- Ag2CuAl2 (Imm2), (010) surface, 3.8 Å film: GGA-PBEsol WF 4.15 eV